First-principles data

| Crystal | Symmetry | System | Functional | Remark | Result |
|---|---|---|---|---|---|
| reaction Rh(CH3C(O)CHC(CH2)O)(acac)2* → Rh(acac)2* + CH3C(O)CHC(CH2)O* on Rh(111) precovered with 15.9 Si per nm² | - | 1.57 nm² cell, acac: acetylacetonate | harmonic transition-state theory on rev-vdW-DF2 | this method missed its lab check on clean surfaces' barriers; the saddle has no imaginary mode on a rigid slab; the saddle is mainly another motion than the bond's breaking | log10 of the forward rate constant in s⁻¹ (200 °C) 11.8; log10 of the forward rate constant in s⁻¹ (300 °C) 12.0; log10 of the forward rate constant in s⁻¹ (400 °C) 12.1; log10 of the backward rate constant in s⁻¹ (300 °C, per site at unit coverages) -5.6 |
| N dangling bond (backed by three Ga) near the interface of Al₂SiO₅ on GaN(0001) | - | 1.1 Å into the GaN from interface 2, the N face, (000-1), of GaN against Al2SiO5, total charge +1, reaction: among the atoms of N-H + H on an anion, a step that breaks N-H, Al-O, O-H, O-Al, Al-O and Al-O and forms N-H, Al-O, O-Al, Al-O, O-Al and O-H | HSE | one path at one site in one model; an end point may not be fully relaxed; the path dips below its start; not checked against measurements | reaction energy (final less initial state) -1.98 eV |
| methylated a-SiO₂ (SiOCH model, 2.8 Si-CH₃/nm², 1.4 OH/nm²) after the reaction O-H* + WF₆ → O-WF₅* + HF | - | reaction WF5* + H2 → WHF4* + HF, 1.45 nm² periodic slab, gas held at 10 Pa | transition-state theory on rev-vdW-DF2//r2SCAN+rVV10 | not checked against measurements; one patch of a glass that a learned potential made; the slab may have a lower form | log10 of the net rate per site in s⁻¹, ignoring competing reactions (150 °C) -18.8; log10 of the net rate per site in s⁻¹, ignoring competing reactions (250 °C) -14.8; log10 of the net rate per site in s⁻¹, ignoring competing reactions (350 °C) -12.1; log10 of the net rate per site in s⁻¹, ignoring competing reactions (450 °C) -10.1 |
| amorphous Al2O3 with 7.2 OH per nm² | - | reaction [CH3S]* + MoCl5 → Cl* + [CH3S]MoCl4 at a full inhibitor layer of methanethiol (bound by MeSH + OH* → CH3S* + H2O; 4.5 per nm²), less one molecule per cell,, 1.11 nm² cell | r2SCAN+rVV10 | not checked against measurements; one patch of a glass that a learned potential made; the slab has a lower form | reaction energy (from the separated reactants to the adsorbed products) -1.75 eV; reaction energy (from the separated reactants to the separated products) -0.98 eV |
| heavily Ge-doped GaN (P6₃mc) at a doping level of 6.1×10²⁰ cm⁻³ (1.39% of N replaced) | - | neutral dopants arranged periodically, fixed undoped r2SCAN cell, without spin-orbit interaction | TASK on r2SCAN geometries | not checked against measurements | shift of the valence band edge on doping (aligned at the host's cores) -0.063 eV; spectral weight kept by the valence band edge 77 %; share of the valence band edge on Ge 0.7 %; spin splitting of the valence band edge (minority minus majority) 0.012 eV; shift of the conduction band edge on doping (aligned at the host's cores) 0.051 eV; spectral weight kept by the conduction band edge 96 % |
| Pd₅SnSi | No. 123 | relaxed using the r2SCAN functional | r2SCAN + Boltzmann transport with a constant mean free path | not checked against measurements | transverse orbital magnetoresistance Δρ/ρ (averaged over three axes, with field times mean free path at 100 T nm) 2.8 %; transverse orbital magnetoresistance Δρ/ρ (averaged over three axes, with field times mean free path at 1000 T nm) 62 %; longitudinal orbital magnetoresistance Δρ/ρ (averaged over three axes, with field times mean free path at 100 T nm) 0.73 %; longitudinal orbital magnetoresistance Δρ/ρ (averaged over three axes, with field times mean free path at 1000 T nm) 17 % |
| an isolated pair of neutral Nb and La atoms | - | lowest electronic state found, head-on collision, by centre-of-mass energy | scalar-relativistic MP2 | not checked against measurements; less sure, as one determinant describes the pair poorly; far from CCSD(T), as second order isn't enough | distance of closest approach (at 1 eV) 1.828 Å |
| Y- and Nb-codoped o-ZrO₂ (Pca2₁), Y at 3.12% and Nb at 3.12% of the cation sublattice | - | zero pressure, one Zr₃₀YNbO₆₄ SQS | LDA | not checked against measurements | Hill bulk modulus 221 GPa; Hill shear modulus 108 GPa |